Q: What does r2SCAN give for the complex formed by fluorine replacing oxygen and a fluorine interstitial defect in quartz (silica) (space group #154) (charge state 0)?
A: The atoms-in-molecules (AIM) charge of one oxygen atom 3.5 Å from the defect's center is -1.61 e, the average Bader charge of 2 O atoms 3.7 Å from the defect center is -1.61 e, the average Bader charge of 2 O atoms 4.2 Å from the defect center is -1.61 e, the atoms-in-molecules (AIM) charge of one silicon atom 4.3 Å from the defect's center is 3.23 e, the atoms-in-molecules (AIM) charge of one oxygen atom 4.4 Å from the defect's center is -1.61 e and the atoms-in-molecules (AIM) charge of one oxygen atom 4.5 Å from the defect's center is -1.61 e.